DFT results

[HSE] wurtzite GaN, complex of a substitutional Mn impurity at the Ga site and a Ga vacancy (Mn(Ga)–V(Ga)), charge -2, spin 3/2, about Cs symmetry, nucleus: Ga with 4 N at 1.94 to 1.95 Å, 3.2 Å from the atom with the most spin, mean of 2 alike, the higher in isotropic coupling's size of 2 such (remark: may be spin-contaminated; the isotropic part lacks core polarization): smallest-magnitude principal value of the ⁶⁹Ga hyperfine tensor = 14.2 MHz, ⁶⁹Ga A-tensor eigenvalue of intermediate magnitude = 15.5 MHz, gallium-69 hyperfine parameter along the principal axis of strongest coupling = 18.8 MHz